Simulation summary

The (110) face of Sc2AsSb in P4/mmm, No. 123 (11.2 Å thin film) was studied in DFT (r2SCAN), where its specific surface energy equals 0.57 J m⁻².

The (110) face of dicobalt carbide in Pnnm, No. 58 (9.1 Å thin film) was studied in DFT (PBEsol), where its specific surface energy equals 2.57 J m⁻².

The (110) face of Ni3Te2Se4 in C2/m, No. 12 (7.2 Å thin film) was studied in DFT (PBEsol), where its specific surface energy equals 0.82 J m⁻².

Within MACE-MPA-0 (machine-learned potential), the (101) face of Ba4SnP in P4/mmm, No. 123 (9.1 Å thin film) is found to have a specific surface energy of 0.22 J m⁻².

The (010) surface of MnCoGe in Pnma (7.4 Å film) was studied in r²SCAN+rVV10, where its specific surface energy equals 2.08 J m⁻².

Within HISS, the (010) face of GaAlS2Se in Cm, No. 8 (11.2 Å thin film) (remark: doubtful: it includes the strain energy of another functional's geometry) is found to have a specific surface energy of 0.39 J m⁻².

The (11-20) face of SrZn2F6 in P-31m, No. 162 (10.6 Å thin film) was studied in BEEF-vdW (remark: doubtful: it includes the strain energy of another functional's geometry), where its specific surface energy equals 0.54 J m⁻².

Within PET-OMat-S (machine-learned potential), the (010) face of MgBeCd2Te4 in Cm, No. 8 (11.0 Å thin film) is found to have a specific surface energy of 0.19 J m⁻².

Within MACE-MPA-0 (machine-learned potential), the (010) face of MnCo2 in Cmcm, No. 63 (12.7 Å thin film) is found to have a specific surface energy of 2.24 J m⁻².

Within r²SCAN+SOC, the (10-10) surface of LaCuGa in P-62m (18.2 Å film) (remark: doubtful: it includes the strain energy of another functional's geometry) is found to have a specific surface energy of 1.09 J m⁻².

The (110) face of Pd4Cu5 in I4/mmm, No. 139 (11.3 Å thin film) was studied in EAM (force field), where its specific surface energy equals 1.57 J m⁻².

The (001) face of TlHfSe2Cl in P2_1/m, No. 11 (8.5 Å thin film) was studied in PET-MAD-S 1.6 (machine-learned potential), where its specific surface energy equals 0.10 J m⁻².